First-principles data

DFT-HSE06 predicts that La6Al2O (Fm-3m) (+1.5% uniaxial strain along [110], other dimensions held) has a calculated band gap of 0.0 eV. HSE06+D3 gives HfMo2O8 (P-3m1) (-1.2% biaxial strain in the (0001) plane) a calculated band gap of 4.9 eV.